Computed values

Q: What does r²SCAN+rVV10 give for the reaction Ga-O-H* + SiH(NMe2)3 → Ga-O-SiH(NMe2)2* + HNMe2 (next cycle's ligand exchange; following O-H* + GaMe3 → O-GaMe2* + CH4 and then O-GaMe2* + H2O → O-GaMe(OH)* + CH4 and then O-GaMe(OH)* + H2O → O-Ga(OH)2* + CH4; the grafted Ga is bonded to one O and one OH of the surface) on (101) surface of α-cristobalite SiO2 with 4.9 Q³ silanols per nm² (periodic cell with a 1.63 nm² cross section) (remark: the starting surface has a lower form; charges from the smooth valence density)?
A: The Bader charge on the reacting O atom in the transition state is -1.30 e, the Bader charge on the reacting H atom in the transition state is 0.56 e, the Bader charge on the reacting Si atom in the transition state is 2.91 e and the Bader charge on the reacting N atom in the transition state is -1.46 e.

Task: estimate the r²SCAN+rVV10 result for the ligand transfer O* + TaF5 → O-TaF4* + F*, which hands F to a top Hf atom (originally bonded to 6 O) on clean m-HfO2(-111) (lateral cell area of 1.31 nm²).
Answer: Bader charge of the reacting O atom at the transition state -1.36 e, Bader charge of the reacting Hf atom at the transition state 2.75 e, Bader charge of the reacting Ta atom at the transition state 3.17 e and Bader charge of the reacting F atom at the transition state -0.72 e